Within r2SCAN, a Beᵢ center in cubic zinc monosulfide (in the lowest-energy configuration along its migration path) (remark: not checked against measurements) is found to have a triply degenerate eigenvalue of the elastic dipole tensor (q = +2, EF = Ev, > 0 for dilatation of the crystal) of 8.8 eV.